Calculated properties

[r2SCAN ΔSCF on r2SCAN+rVV10 geometries] α-cristobalite SiO2(101) with 4.9 single silanols per nm², Hf atom (in C2H8GaHfO3; bonded to 3 O, and to 2 O of the surface) of the adsorbed product of the step Hf-O-H* + GaMe3 → Hf-O-GaMe2* + CH4 (earlier: HfCl4 binds at O-H and loses Cl as HCl, then H2O replaces the grafted group's Cl with OH, releasing HCl (three times)), coverage 0.61 per nm² (remark: not checked against measurements; the product may have lower forms; less sure for a transition metal in a compound): ΔBE(Hf 4f7/2) vs. gas-phase HfCl₄ (reference Hf bonded to 4 Cl) = -1.64 eV, initial-state contribution to the hafnium 4f7/2 chemical shift from hafnium with 4 bonded chlorine neighbours in HfCl₄ vapour = -1.32 eV, Hf 4f7/2 final-state shift (screening part only) vs. Hf bonded to 4 Cl in HfCl₄(g) = -0.32 eV
[ωB97M-V/C-PCM//B3LYP-D4] Si(NH₂)₃-NHSiH₃ + HCl reaction in water (Si–N bond breaking, silicon nitride cluster model), with 3 extra water molecules treated explicitly, 1 mol L⁻¹ preassembled etchant, via an associative pathway (remark: this method missed its lab check; the change with temperature is unreliable; probably overstates the barrier, as another protonated group would leave first; ωB97M-V's Si-N barriers are far below those from measured etch rates): log10 of the reaction rate per bond in 1/s from the Eyring equation at 80 °C with the preassociated etchant complex at 1 M = -9.0
[LAK on r2SCAN geometries] amorphous oxide with a metal composition of In:Ga:Zn = 3:1:2, O atom (bonded to 4 In at 2.15 to 2.30 Å), no defects, quench #4 (remark: such values missed their lab check; a learned potential made the glass): ¹⁷O QCC (C_Q) = -1.56 MHz
[harmonic transition-state theory on r2SCAN+rVV10//rev-vdW-DF2] dissociation of adsorbed BC into adsorbed B and C on the Si-terminated (101̄2) surface of TaSi₂ (remark: the same calculation in rev-vdW-DF2 missed its lab check on barriers): log10 of the rate constant of the forward reaction in s⁻¹ at 200 °C = -4.5, log10 of the rate constant of the forward reaction in s⁻¹ at 300 °C = -1.4, log10 of the rate constant of the forward reaction in s⁻¹ at 400 °C = 0.7
[transition-state theory on rev-vdW-DF2//r2SCAN+rVV10] clean TiN(100), reaction [C3H7O]* + Ru(EtCp)2 → EtCp* + [C3H7O]Ru(EtCp) (Ru(EtCp)2 = bis(ethylcyclopentadienyl)ruthenium) at a full inhibitor layer of isopropanol (bound by iPrOH → C3H7O* + ½ H2; 5.0 per nm²), less one molecule per cell,, surface cell area 1.78 nm², p = 10 Pa (remark: not checked against measurements; from a constrained structure, not a true saddle; with estimated vibrations): log k (base 10, k in s⁻¹) for the surface reaction from the adsorbed state at 250 °C = -44.2
[PBEsol] polar orthorhombic (Pca21) ZrO2 with Ce on 6.25% of the cation sites, (001) film at +1% biaxial strain, one quasi-random Zr30Ce2O64 cell (remark: not checked against measurements): direction-averaged clamped-strain static permittivity = 29.0, out-of-plane static dielectric constant at fixed strain = 30.5, ⟨ε_∞⟩ = 5.68, static relative permittivity ε_r along the long axis a at constant strain = 24.4, ε_b at fixed strain (static) = 32.1, static dielectric constant along the polar c axis at fixed strain = 30.5
[HSE06] near-interface Si dangling bond with two Si and one O back-bonds at SiO₂ on Si-strained Si₀.₇₅Ge₀.₂₅(001), 0.7 Å into the Si0.75Ge0.25 from interface 2, total charge 0, reaction: Si-H → bare Si + H in a nearby bond (remark: one path at one site in one model; this method missed its lab check): E_TS − E_IS = 2.94 eV, E_TS − E_FS = 0.76 eV, reaction energy ΔE_r (E_FS − E_IS) = 2.18 eV
[ωB97M-V//ωB97X-D3(BJ)] gas-phase reaction Al(CH3CH(CH3)O)(CH3)2 + Si(OH)2(OSiH3)2 → Al(OSi(OH)(OSiH3)2)(CH3CH(CH3)O)(CH3) + CH4, second reactant: a molecular model of a geminal silanol; surface modeled: silica: quantum tunnelling correction factor at 100 °C from the Eckart model for the highest transition state = 1, quantum tunnelling correction factor at 200 °C from the Eckart model for the highest transition state = 1, quantum tunnelling correction factor at 300 °C from the Eckart model for the highest transition state = 1, quantum tunnelling correction factor at 400 °C from the Eckart model for the highest transition state = 1
[harmonic transition-state theory on optB88-vdW//rev-vdW-DF2] the reaction SiH3F* → SiH3* + F* on Ni/Si-terminated NiSi(111) (remark: the same calculation in rev-vdW-DF2 missed its lab check on barriers): log10 of the rate constant of the forward reaction in s⁻¹ at 200 °C = 4.2, log10 of the rate constant of the forward reaction in s⁻¹ at 300 °C = 5.5, log10 of the rate constant of the forward reaction in s⁻¹ at 400 °C = 6.5, log₁₀(k_−1/s⁻¹), reverse step, per site with θ = 1 for each reacting adsorbate, T = 300 °C = -4.6, log10 of the reactive sticking coefficient at 300 °C = -6.6
[optB88-vdW//rev-vdW-DF2] the reaction CH2CHCH2* → CH2CHCH* + H* on Ni-terminated δ-Ni2Si(100) (axes b < a < c) (remark: the same calculation in rev-vdW-DF2 missed its lab check): activation energy from the adsorbed reactant = 0.98 eV
[r2SCAN-D4//PBE0-D3(BJ)] gas-phase reaction SiEt(OMe)3 → SiEt(OMe)2 + OMe (remark: not checked against measurements): bond dissociation enthalpy, ΔH_298 = 472.8 kJ/mol
[ωB97M(2)//PBE0-D3(BJ)] gas-phase reaction InMe2(OiPr) + NH3 → InMe2(NH2) + iPrOH (remark: not checked against measurements; the saddle lies below the separated products; the reactants first form a complex; the barrier from the reactants' complex may be much higher): single-step enthalpy barrier at 298 K from separated reactants = -30.7 kJ/mol
[HSE06 on r2SCAN geometries] amorphous InGaZnO4 of low density (4.75 g/cm³), In atom (bonded to 4 O; 3.83 Å from the defect) at an O vacancy holding one H (charge +1; as H on metal; the missing O was bonded to 3 In; nearest metals In at 2.0 Å, In at 2.2 Å, In at 2.3 Å, Ga at 3.2 Å and Zn at 3.6 Å) (remark: such values missed their lab check, which had only other elements; a learned potential made the glass): indium-115 quadrupolar coupling C_Q = -125 MHz
[spin-polarized r2SCAN+rVV10 on geometries relaxed without spin] a shorted capacitor of wurtzite Al0.67Sc0.33N (0001) between V(001) electrodes, 8 cation planes thick, ordered alloy with zigzag chains of the rarer cation, bcc V strained to fit the film, single domain (remark: the same calculation in HSE06 missed its lab check; the electrode is strained by up to 5.4%; an interface reacted; a band edge is near the Fermi level in r2SCAN+rVV10, so carriers may spill into the film): electron injection barrier at the electrode from which the polarization points away = 1.03 eV, φ_Bn at the interface where P points from the film into the electrode = 0.21 eV, hole injection barrier at the electrode from which the polarization points away = 2.08 eV, hole Schottky barrier height with polarization pointing toward the interface = 2.90 eV
[r²SCAN] P-doped Cu Σ5 (210)[001] symmetric tilt grain boundary (fcc), one segregated atom for every 0.86 nm² of boundary (remark: only its sign was checked against measurements): Rice-Wang ΔW_sep per solute, no solute migration to a better surface site after cleavage (< 0 embrittling) = -0.63 eV, solute-induced change in work of separation, without solute migration to a more stable surface site = -0.12 J/m2
[ωB97M-V/SMD//B3LYP-D4] H₂SO₄-assisted hydrolysis of the Si–O bond in the SiO₂ cluster model Si(OSiH₃)₂F-OSiH₃ in aqueous solution, with 3 extra water molecules treated explicitly, 1 mol L⁻¹ preassembled etchant, via an associative pathway (remark: this method missed its lab check; the change with temperature is unreliable): Gibbs free energy of activation ΔG‡ at 80 °C for the greatest climb from the reactants or any previously reached minimum = 87.0 kJ/mol, log10 of the reaction rate per bond in 1/s from the Eyring equation at 80 °C with the preassociated etchant complex at 1 M = 0.0, Gibbs free energy of activation ΔG‡ at 160 °C for the greatest climb from the reactants or any previously reached minimum = 103.9 kJ/mol, log10 of the reaction rate per bond in 1/s from the Eyring equation at 160 °C with the preassociated etchant complex at 1 M = 0.4
[RPBE + a Boltzmann size-effect model] Ta3AlC2 (P63/mmc), averaged over orientations, single crystal with fully diffuse surfaces (remark: not checked against measurements; its bulk resistivity comes from a calculation that missed its lab check): 295 K resistivity of a square nanowire, 5 nm × 5 nm cross-section = 176 micro-ohm cm, 295 K resistivity of a square nanowire, 10 nm × 10 nm cross-section = 103 micro-ohm cm, 295 K resistivity of a square nanowire, 20 nm × 20 nm cross-section = 65.7 micro-ohm cm, 295 K resistivity of a square nanowire, 50 nm × 50 nm cross-section = 42.9 micro-ohm cm
[scalar-relativistic r2SCAN] isolated system of two neutral bismuth atoms, most stable electronic state found: energy gap between the two lowest electronic configurations found at 0.45 Å = 0.24 eV, energy gap between the two lowest electronic configurations found at 0.8 Å = 0.78 eV, energy gap between the two lowest electronic configurations found at 0.9 Å = 0.53 eV, energy gap between the two lowest electronic configurations found at 1 Å = 0.85 eV
[r²SCAN] missing O atom with S added, near the boundary of amorphous HfO₂ on amorphous In₂O₃, d_int = 2.0 Å (in a-HfO₂, from interface #1) (remark: one site in one model; one charge is only metastable; the same calculation in HSE06 missed its lab check): E_t − E_v (+4/+3), a-In₂O₃ = 1.97 eV
[ωB97M-V/SMD//B3LYP-D4] H₂O₂-mediated oxidation of the SiGe model compound SiH(GeH₃)F–H at the Si–H bond in water, multistep oxidation in 1 M etchant with 3 extra explicit solvent waters (remark: this method missed its lab check; in ωB97M-V/SMD it lies below a neighboring minimum, so is no barrier from that side): Gibbs energy of activation for TS1 measured from the separated reactants (Si-O formation and H transfer, 25 °C) = 34.1 kJ/mol
[optB88-vdW//rev-vdW-DF2] surface decomposition of TiCl₄* to TiCl₃* + Cl* on the Al termination of Al₃Ti(110) (remark: the same calculation in rev-vdW-DF2 missed its lab check): activation energy from the adsorbed reactant = 0.54 eV, TS energy vs. gas-phase reactant = -1.83 eV
[PBEsol] Si(001)-(2×1):H surface (termination intact outside the sites involved), band of the scissor of SiH2 bonded to Cl and Ge (one mode per cell) at the reacting site after the step SiH2Cl2(g) → SiH2Cl* + Cl* (at the two atoms of one dimer (bare Si and bare Ge)), supercell cross-section 2.4 nm² (remark: the product may have lower forms): ω_harm = 872 1/cm
[DD-PBE0 + transition-state theory with r2SCAN prefactors] interstitial H in amorphous In-Ga-Zn oxide (In:Ga:Zn = 2:1:1), 171-atom sample no. 2 (remark: a learned potential made the glass; the activation energy is too high, to judge by measurements): activation energy for defect diffusion (charge +1, 100–400 °C) = 1.16 eV, lg(D_0 / cm² s⁻¹), charge state +1, Arrhenius fit over 100–400 °C = -1.8
[RPBE//r2SCAN+rVV10] clean Co(0001), reaction Ru(tmm)(CO)3 → C7H5O3Ru* + H* (by C-H scission; Ru(tmm)(CO)3 = tricarbonyl(trimethylenemethane)ruthenium), simulation cell cross-section 0.84 nm² (remark: not checked against measurements): reaction energy from the separated reactants to the adsorbed products = 0.08 eV